Calculated properties

[v2-sregTM] Ti4Co5Ir3 in Pm: density of states within about 0.4 eV of the Fermi level = 0.890 states/eV per atom
[HSE06] D022 TaAl3 in I4/mmm, As substituting for Al (site 2 of 2), 1 in 27: density of states within about 0.4 eV of the Fermi level = 0.203 states/eV per atom
[HSE12s] L12 Fe3Ge, Ga at the Fe position, 1 of 24 replaced: density of states within about 0.4 eV of the Fermi level = 0.256 states/eV per atom, spin polarisation near the Fermi level = -25.44 %, net spin moment of the cell = 65.75 μB, largest spin moment on one atom = 3.092 μB
[optB88-vdW] YSi3 in I4/mmm, W substituting for Y (17-fold site), 1 in 8: density of states within about 0.4 eV of the Fermi level = 0.391 states/eV per atom
[optPBE-vdW] PdNi2Sn in P4/mmm, Cd substituting for Pd, 1 in 8 (remark: doubtful: the average over energy may be far from the value at the Fermi level itself, and can even change the other way): density of states within about 0.4 eV of the Fermi level = 0.490 states/eV per atom
[r²SCAN+SOC] zirconium gallium oxide (Zr5Ga3O) in P6_3/mcm, #193, Sn at the Zr position (17-fold site), 1 of 20 replaced: density of states within about 0.4 eV of the Fermi level = 0.540 states/eV per atom
[LDA] rhodium platinum germanide (RhPtGe) in F-43m, #216: density of states within about 0.4 eV of the Fermi level = 0.384 states/eV per atom
[r2SCAN] Ni4Au2Cu3 intermetallic in C2/m, #12: density of states within about 0.4 eV of the Fermi level = 0.947 states/eV per atom, spin polarisation near the Fermi level = -50.59 %, largest spin moment on one atom = 0.454 μB
[r²SCAN-L] HfCuSn intermetallic in P6_3mc, #186: density of states within about 0.4 eV of the Fermi level = 0.366 states/eV per atom
[PBEsol] TaMnIr2 intermetallic in P4/mmm, #123, Nb at the Ta position, 1 of 8 replaced: density of states within about 0.4 eV of the Fermi level = 0.746 states/eV per atom, spin polarisation near the Fermi level = -29.97 %, net spin moment of the cell = 14.36 μB, largest spin moment on one atom = 2.065 μB
[r2SCAN] molybdenum cobalt silicide (MoCo3Si4) in R3, #146, Ga at the Si position (next to 6 Co, 1 Mo and 6 Si), 1 of 16 replaced: density of states within about 0.4 eV of the Fermi level = 0.704 states/eV per atom
[HSE06] Ti2CAs in P6_3/mmc, #194: density of states within about 0.4 eV of the Fermi level = 0.450 states/eV per atom, shear modulus (Hill average) = 73.80 GPa, Young's modulus (Hill average) = 196.2 GPa, elastic constant C11 = 236.8 GPa, elastic constant C12 = 182.1 GPa, elastic constant C13 = 137.9 GPa
[HSE06] V in Im-3m, Pd substituting for V, 1 in 32: density of states within about 0.4 eV of the Fermi level = 1.093 states/eV per atom
[PBEsol] Y6BS5 in C2/m, #12, neutral interstitial S, 36-atom simulation cell: density of states within about 0.4 eV of the Fermi level = 0.329 states/eV per atom
[r²SCAN+SOC] La2Ag3GaAl4 intermetallic in P-4m2, #115, Ge at the Ga position, 1 of 4 replaced: density of states within about 0.4 eV of the Fermi level = 0.421 states/eV per atom
[HSE06] LiMoOsAl intermetallic in F-43m, #216, Cd at the Al position, 1 of 8 replaced: density of states within about 0.4 eV of the Fermi level = 0.262 states/eV per atom
[HISS] ordered CaAl0.5Ga3.5 in C222, #21: density of states within about 0.4 eV of the Fermi level = 0.182 states/eV per atom
[SCAN] CoIrPd6Zn8 in I4/mmm: density of states within about 0.4 eV of the Fermi level = 0.334 states/eV per atom
[TM] L10 NbIr, Cd at the Ir position, 1 of 16 replaced: density of states within about 0.4 eV of the Fermi level = 0.757 states/eV per atom
[PBEsol] barium silver phosphide (Ba4AgP) in P2/m, #10: density of states within about 0.4 eV of the Fermi level = 1.085 states/eV per atom
[r2SCAN] FeCoPt6Ni6 in Cm: density of states within about 0.4 eV of the Fermi level = 0.864 states/eV per atom, spin polarisation near the Fermi level = -57.08 %, largest spin moment on one atom = 3.266 μB, energy of mixing from CoPt3Ni3 and FePt3Ni3 in the R3m structure = -10.66 meV/atom
[r2SCAN] D019 Fe3Ga, Mn at the Fe position, 1 of 18 replaced (remark: doubtful: the cells may differ in a second way, such as a distortion that only some of them made, so their differences needn't come from the stated change): density of states within about 0.4 eV of the Fermi level = 0.583 states/eV per atom, spin polarisation near the Fermi level = -39.91 %, net spin moment of the cell = 46.25 μB
[PBEsol] MgZr3Pd12 intermetallic in P4/mmm, #123, neutral vacant Zr site (site 1 of 2), 32-atom simulation cell: density of states within about 0.4 eV of the Fermi level = 0.735 states/eV per atom
[TM] vanadium tantalum oxide (VTaO4) in I-4m2, #119, Cd at the vanadium position, 1 of 5 replaced: density of states within about 0.4 eV of the Fermi level = 0.201 states/eV per atom, spin polarisation near the Fermi level = 88.83 %, net spin moment of the cell = 6.954 μB, largest spin moment on one atom = 1.599 μB